First-principles data

1. HfRb<sub>2</sub>Br<sub>4</sub>Cl<sub>2</sub> (C2/m): r²SCAN+rVV10 energy of formation -2.03 eV/atom
2. MgNaAsTe<sub>3</sub> (P2<sub>1</sub>/m): r²SCAN+rVV10 energy of formation -0.59 eV/atom
3. Al<sub>3</sub>V<sub>4</sub>Hf<sub>2</sub>C<sub>3</sub> (C2/c): r2SCAN energy of formation -0.70 eV/atom
4. Ba2TaWO6 (Fm-3m): r²SCAN+U energy of formation -3.02 eV/atom